Computed values

| crystal | symmetry | theory | result |
|---|---|---|---|
| Ba<sub>2</sub>IrPdGa<sub>6</sub> | R-3m, No. 166 | r2SCAN | mean atoms-in-molecules (AIM) charge on Ba 1.23 e; mean atoms-in-molecules (AIM) charge on Ir -1.37 e; mean atoms-in-molecules (AIM) charge on Pd -0.97 e; mean atoms-in-molecules (AIM) charge on Ga -0.02 e |
| Hf<sub>2</sub>Pt<sub>3</sub>Au | P4mm, No. 99 | r2SCAN | free-carrier plasma energy without interband screening 4.68 eV; minimum unscreened ħω_p over polarizations 4.02 eV; lowest plasmon excitation energy 11.67 eV; absorptance averaged over the solar spectrum in the opaque limit 54 %; visible light transmission (VLT) through a 10 nm film 40 %; hyperbolic spectral bandwidth Δ(ħω) 0.00 eV |
| Sc3Ta3Ru10B4 | Amm2 | r2SCAN | N(E<sub>F</sub>) with SOC 0.60 per eV per atom; cohesive energy with SOC 6.66 eV/atom |
| Ge<sub>11</sub>Si<sub>18</sub>P<sub>3</sub> | P1, No. 1 | r2SCAN | second-order elastic constant C<sub>24</sub> 7.9 GPa; second-order elastic constant C<sub>25</sub> -0.3 GPa; second-order elastic constant C<sub>26</sub> -7.6 GPa; second-order elastic constant C<sub>34</sub> 3.8 GPa; second-order elastic constant C<sub>35</sub> -9.6 GPa; second-order elastic constant C<sub>36</sub> 11.6 GPa |
| Ba<sub>4</sub>TaP<sub>4</sub> | P4<sub>2</sub>/nmc, No. 137 | HSE06 | calculated E<sub>gap</sub> 0.00 eV |
| Au<sub>7</sub>Sn | C2/m, No. 12 | r2SCAN | density of states at the Fermi level 0.30 per eV per atom |
| MoIr<sub>2</sub> | Cmcm, No. 63 | r2SCAN | free-carrier plasma energy without interband screening 6.04 eV; minimum unscreened ħω_p over polarizations 4.53 eV; absorptance averaged over the solar spectrum in the opaque limit 36 %; visible light transmission (VLT) through a 10 nm film 10 %; hyperbolic spectral bandwidth Δ(ħω) 0.00 eV; avg. Im ε<sub>inter</sub> for λ from 800 to 2500 nm 34 |
| NASICON-type Na<sub>4</sub>Zr<sub>2</sub>Ge<sub>3</sub>O<sub>12</sub> | - | r2SCAN shifted to the HSE06 gap | zero-frequency electronic refractive index 1.72; high-frequency relative permittivity 2.97; index of refraction at 589 nm 1.75; double refraction at long wavelengths 0.027; refractive-index anisotropy at 589 nm 0.030; Abbe number (ν<sub>d</sub>) 43 |